Calculated properties

Mo3KSi2O9 (space group Ama2) by HSE -> calculated least direct gap 2.31 eV
tin(II) chloride phosphate (space group Ama2) by r²SCAN+rVV10 -> net magnetic moment 0.00 μB/atom
Mo2Ta3C3 (space group I4/mmm), spin-restricted by r²SCAN -> volume 12.4 Å³/atom
MoCoSrN3 (space group P-1) by r²SCAN+rVV10 -> volume 14.7 Å³/atom
NbSnCaN3 (space group Pbcn), spin-restricted by r²SCAN -> volume 15.7 Å³/atom
Al3C2 (space group P-3m1) by r²SCAN -> volume 12.1 Å³/atom
InTiO (space group C2) by r²SCAN -> density 6.23 g/cm³, cohesive energy 5.14 eV/atom, states at Fermi level 0.24 per eV per atom
CrMgC2O6 (space group C2/m) by HSE06+D3 -> volume 11.2 Å³/atom